We ran r²SCAN+SOC on a fluorine-on-nitrogen substitution (4-fold site) in SrHf₂N₃ [C2/m] (1/15 substitution) (remark: doubtful: it includes the strain energy of another functional's geometry) and found that its substitution energy is -0.46 eV. When a tin-on-sulfur substitution in PtS [P4₂/m] (1/16 substitution) is calculated with hybrid DFT (HSE06), the theoretical largest eigenvalue gap in the neighborhood of the Fermi level is 0.947 eV and the theoretical highest occupied to lowest unoccupied eigenvalue gap is 0.947 eV. When undoped PtS (tetragonal, B17, P42/mmc) is measured, the optical gap is 0.8 eV (polycrystal).